Calculated properties

* isolated Zr adatom on Ru(0001) at an A step (square microfacet): transition-state theory on PBEsol (remark: the same calculation in r2SCAN+rVV10 missed its lab check on barriers) k_terrace per path for hopping (T = 25 °C) 9e+06 s⁻¹, k_terrace per path for hopping (T = 100 °C) 1.1e+08 s⁻¹, k_terrace per path for hopping (T = 250 °C) 1.9e+09 s⁻¹, k_terrace per path for hopping (T = 400 °C) 9.4e+09 s⁻¹